Formula	Symmetry	System	Theory	Remark	Result
HfC	Fm-3m	Sb on Hf's site, rich limits set by the pure elements or spontaneous vacancies, ignoring other compounds	PBEsol on r2SCAN geometries	not checked against measurements	solution energy of Sb under Hf-rich conditions, relative to bulk Sb 5.91 eV; solution energy of Sb under C-rich conditions, relative to bulk Sb 4.69 eV
MoP	P-6m2	Ga on Mo's site, rich limits set by the pure elements or spontaneous vacancies, ignoring other compounds	RPBE on r2SCAN geometries	not checked against measurements	solution energy of Ga under Mo-rich conditions, relative to bulk Ga 3.38 eV; solution energy of Ga under P-rich conditions, relative to bulk Ga 2.13 eV